Computed values

Within PBEsol, the RbKBi$_2$O$_4$(100) surface (C2) (13.1 Å film) is found to have a calculated band gap of 1.98 eV.

Within LDA, the Ag$_2$Zn$_3$Ga$_2$(100) surface (C2/m) (17.3 Å film) is found to have a density of states within about 0.2 eV of the Fermi level of 0.318 states/eV per atom.

A substitutional gallium impurity at the silicon site ($\mathrm{Ga_{Si}}$) (site 1 of 2) in two-layer pseudowollastonite (monocalcium silicate) (1 in 6) was studied in r2SCAN+D4, where its net spin moment of the cell equals 1 μB and its largest spin moment on one atom equals 0.251 μB.

Within PBEsol, a neutral calcium antisite on the rubidium site ($\mathrm{Ca_{Rb}}$) in Rb$_2$CaNiF$_6$ (Fm$\bar{3}$m) (30-atom cell, from the pure elements) is found to have a formation energy of -0.90 eV.

Within PBEsol, a substitutional iron impurity at the cobalt site ($\mathrm{Fe_{Co}}$) in CaCo$_2$In$_9$ (P6/mmm) (1 in 6) is found to have a substitution energy of 0.43 eV.

the KBaSb(110) surface (F$\bar{4}$3m) (17.3 Å film) was studied in MGGAC, where its calculated smallest direct gap equals 1.712 eV.

CoPdNi2Si4 (Pm) was studied in HSE06 (remark: doubtful: it includes the strain energy of another functional's geometry), where its formation energy equals -0.49 eV/atom.

The neutral antimony vacancy ($\mathrm{V_{Sb}}$) (site 4 of 4) in InGa$_4$AlSb$_6$ (Cm) (36-atom cell, from the pure elements) was studied in mBEEF (remark: doubtful: it includes the strain energy of another functional's geometry), where its formation energy equals 3.01 eV.

iridium (I4/mmm) was studied in HSE06, where its density of states within about 0.4 eV of the Fermi level equals 0.724 states/eV per atom.

the WPtAu(100) surface (P4/nmm) (5.5 Å film) was studied in r2SCAN, where its mean distance to the nearest neighbour equals 2.687 Å, its distance between the film's outermost nuclei equals 4.593 Å and its shortest distance between two atoms equals 2.597 Å.

Within HSE12, a substitutional oxygen impurity at the chlorine site ($\mathrm{O_{Cl}}$) (6-fold site) in Tl$_5$Cl$_3$Br$_2$ (C2/m) (11.1% O) is found to have a net spin moment of the cell of 1 μB.

the HfTaCN(11$\bar{2}$0) surface (R$\bar{3}$m) (6.3 Å film) was studied in HSE06, where its density of states within about 0.2 eV of the Fermi level equals 0.341 states/eV per atom.

the Hf$_2$Co$_2$Au(100) surface (P4/mbm) (6.9 Å film) was studied in PBEsol (remark: doubtful), where its density of states within about 0.2 eV of the Fermi level equals 0.829 states/eV per atom.

Within HSE03, the gallium orthovanadate(110) surface (Cmcm) (13.8 Å film) is found to have a calculated smallest direct gap of 1.479 eV.

Within r2SCAN+D3(BJ), Cl_S in trigonal SSeTe2W2 (P3m1) (site fraction 1/4) is found to have a substitution energy of 1.37 eV.

Within r2SCAN+D3(BJ)-ATM, La$_3$AgAu (Cmcm) is found to have a density of states within about 0.4 eV of the Fermi level of 1.001 states/eV per atom and an energy of mixing from La3Au2 and La3Ag2 in the I4/mmm structure of -1.065 meV/atom.

Within MS-B86bl, Ru substituting for Al in β1-Cu3Al (Fm-3m) (1 in 8) is found to have a density of states within about 0.4 eV of the Fermi level of 0.344 states/eV per atom.

Within vdW-DF2, Pb substituting for Tl in TlCoF6 (R-3) (1 in 4) (remark: doubtful: the run may have ended in a false, metastable or unconverged electronic or spin state) is found to have a density of states within about 0.4 eV of the Fermi level of 0.499 states/eV per atom, a spin polarisation near the Fermi level of -50.72 %, a net spin moment of the cell of 13.15 μB and a largest spin moment on one atom of 2.926 μB.

the RhPdGa(110) surface (I4mm) (12.3 Å film) was studied in MVS, where its density of states within about 0.2 eV of the Fermi level equals 0.639 states/eV per atom.

A substitutional sodium impurity at the lithium site ($\mathrm{Na_{Li}}$) in LiBaSb (P6$_3$/mmc) (1 in 8) was studied in HSE06, where its calculated widest gap near the Fermi level equals 1.208 eV and its calculated gap between filled and empty levels equals 1.208 eV.

Within GW (G₀W₀@PBEsol), strontium scandate (Cmcm) is found to have a calculated widest gap near the Fermi level of 4.745 eV and a calculated gap between filled and empty levels of 4.745 eV.

the titanium orthosilicate(100) surface (P$\bar{4}$2$_1$m) (6.6 Å film) was studied in HSE12, where its ionization energy equals 9.24 eV.

Ti$_2$OsRu$_3$Si$_2$ (Pn$\bar{3}$m) was studied in MS-PBEl, where its volume equals 13.3 Å³/atom.

Hf$_7$NbRh$_2$Zn$_2$ (Cm) (close pair) was studied in HISS, where its density of states within about 0.4 eV of the Fermi level equals 0.449 states/eV per atom.